First-principles data

When Zr$_{8}$OsRu in P$\bar{1}$ (+0.8% uniaxial strain along [001]) is calculated with hybrid DFT (HSE06), the calculated band-gap energy is 0.00 eV.
When Zn2Ge3O8 in C2/m is calculated with DFT (r2SCAN), the calculated band-gap energy is 2.83 eV.
We ran hybrid DFT (HSE06) on Ti$_{6}$Nb$_{3}$FeRu$_{2}$ in Cmmm and found that its calculated band-gap energy is 0.00 eV.
We ran HSE12 on a freestanding sheet of NbSe$_{2}$Cl$_{2}$ (+1% uniaxial strain in its plane, at right angles to a shortest lattice vector) and found that its calculated band-gap energy is 2.44 eV.